Within r2SCAN+rVV10, C₂H₅LiO₂ in Pbca, No. 61 is found to have a bulk modulus B of 19.2 GPa.